Computed values

triclinic Ag2CoAlF7 (P-1) by r2SCAN+U → VB effective density of states at room temperature 5.5e+20 per cm³, VB1–VB2 splitting in the spin channel of the VBM 0.02 eV, energy offset to the valence-band maximum of the other spin channel 0.01 eV
tetragonal BaLa2PdO5 (P4/mbm) by r2SCAN shifted to the HSE06 gap → refractive index in the long-wavelength limit 2.16, optical permittivity ε_opt 4.66, RI at 589 nm 2.22, long-wavelength birefringence 0.046, birefringence at 589 nm 0.056, Abbe number 28